Computed values

Formula	Case	Method	Remark	out-of-plane IR intensity per cell [km/mol]
(101)-oriented alpha-cristobalite SiO2 with 4.9 Q3 Si-OH surface sites per nm²	band of the rock of CH3 bonded to two Al (the lower in wavenumber of 2 such; one mode per cell) at the reacting site after the step O-SiMe3* + Al2Me6 → O-Al2Me5* + SiMe4 (earlier: SiMe3(NMe2) binds at O-H and loses NMe2 as HNMe2), in-plane cell area of 1.6 nm²	PBEsol	not checked against measurements; the product may have lower forms	43